Q: What does HSE06@PBE give for the delafossite silver gallium oxide (11-20) surface in R-3m, no. 166 (4.5 Å thick layer)?
A: The calculated direct gap E<sub>g</sub>,dir is 2.107 eV.
In experiments on bulk AgGaO2 (β, cristobalite structure, Pna21), the band gap is 2.18 eV.

Task: estimate the r²SCAN result for the (11-20) facet of hafnium vanadium nitride (HfVN<sub>2</sub>) in P-6m2, no. 187 (7.3 Å thick layer).
Answer: workfunction 3.94 eV

Q: What does LDA give for the (010) surface of Na2S in Pnma (10.8 Å film)?
A: The ionization potential (IP) is 4.25 eV.

Task: estimate the GGA-PBE result for intermetallic Ta<sub>2</sub>NbWCo<sub>12</sub> in I4/mmm, no. 139 (remark: doubtful: it includes the strain energy of another functional's geometry).
Answer: ΔH<sub>mix</sub> relative to TaNbCo<sub>6</sub> (P4/mmm) and TaWCo<sub>6</sub> (P4/mmm) -2.132 meV atom⁻¹

Task: estimate the LDA result for the Cd<sub>3</sub>S<sub>2</sub>Se (11-20) surface in P3m1, no. 156 (6.4 Å thick layer).
Answer: ionization potential (IP) 5.96 eV

Q: What does GGA-PBE give for the (10-10) facet of hafnium zirconium tantalum nitride (Hf<sub>2</sub>ZrTa<sub>3</sub>N<sub>6</sub>) in P-62m, no. 189 (4.6 Å thick layer)?
A: The calculated E<sub>gap</sub> is 0.00 eV.

Task: estimate the PET-MAD-S 1.6 (machine-learned potential) result for the intermetallic Th<sub>2</sub>Al (1 0 1) surface in I4/mcm, no. 140 (6.7 Å thick layer).
Answer: γ<sub>surf</sub> 1.28 J/m²

Task: estimate the GGA-PBE result for the CuPt-type As<sub>2</sub>GaIn (11-20) surface (6.2 Å thick layer) (remark: doubtful: it includes the strain energy of another functional's geometry).
Answer: γ<sub>surf</sub> 0.50 J/m²

Task: estimate the r²SCAN result for the (10-10) facet of indium gallium phosphide (InGa<sub>2</sub>P<sub>3</sub>) in P6<sub>3</sub>mc, no. 186 (10.2 Å thick layer).
Answer: calculated direct gap E<sub>g</sub>,dir 1.352 eV

Q: What does GGA-PBE give for the (010) surface of C54 TiSi2 in Fddd (10.2 Å film)?
A: The near-Fermi-level density of states (DOS, window half-width ≈ 0.2 eV) is 0.563 states/eV per atom.

Q: What does GGA-PBE give for silver gold cadmium antimonide (AgAuCd<sub>2</sub>Sb<sub>2</sub>) in P-4m2, no. 115 (remark: doubtful)?
A: The near-Fermi-level density of states (DOS, window half-width ≈ 0.4 eV) is 0.345 states/eV per atom.

Task: estimate the GGA-PBE result for the (1 0 0) facet of tantalum vanadium phosphide (TaVP<sub>2</sub>) in Imm2, no. 44 (9.6 Å thick layer).
Answer: calculated E<sub>gap</sub> 0.00 eV

Q: What does PBE+D3(BJ) give for the wurtzite aluminum arsenide (10-10) surface (14.0 Å thick layer)?
A: The EA is 3.69 eV.
In experiments on AlAs (F-43m), the electron affinity is 3.5 eV (approximate value).

Task: estimate the r²SCAN result for Y4Sc2InGaN8 in Cm (remark: doubtful: it includes the strain energy of another functional's geometry).
Answer: heat of formation -1.49 eV atom⁻¹

Task: estimate the MACE-MPA-0+D3(BJ) (machine-learned potential) result for As<sub>2</sub>CsO<sub>4</sub>Rb in Pmc2<sub>1</sub>, no. 26.
Answer: Voigt–Reuss–Hill shear modulus 8.18 GPa, Young's modulus E in the Hill approximation 21.52 GPa, maximum zone-centre phonon frequency ω<sub>max</sub> of the modelled cell 796.6 cm⁻¹, ΔH<sub>mix</sub> relative to RbAsO<sub>2</sub> (Pbcm) and CsAsO<sub>2</sub> (Pbcm) 8.094 meV atom⁻¹, Poisson's ratio from the Hill-averaged bulk and shear moduli 0.316 and longitudinal sound velocity v<sub>l</sub> (polycrystalline) 2.678 km s⁻¹

Q: What does PET-OMat-S+D3(BJ) (machine-learned potential) give for Al2SbBi in I-42d?
A: The cell volume per atom is 30.6 Å^3/atom.